Calculated properties

[r²SCAN] (2 1 3)-oriented Nb5Ge3B surface (space group I4/mcm): surface energy = 1.52 J/m²
[r2SCAN+rVV10] (10-10)-oriented Ti2SiC surface (space group P63/mmc): surface energy = 2.20 J/m²
[r²SCAN] (1 1 1)-oriented strontium oxyorthosilicate surface (space group P4/ncc): surface energy = 1.17 J/m²
[r2SCAN+rVV10] Mg2HfSn2Se8 (space group P21), (100) surface: surface energy = 0.38 J/m²